| compound | symmetry | method | largest spin moment on one atom [μB] | largest orbital moment on one atom, in size [μB] | energy of mixing from ZrTaCo4 and ZrTaNi4 in the F-43m structure [meV/atom] |
|---|---|---|---|---|---|
| ZrTaCo3Ni | R3m | PBEsol+SOC | 0.100 | 0.008 | 3.447 |